formula, symmetry, functional, calculated Eg [eV]
Ba₂PdWO₆, No. 225, LDA, 0.0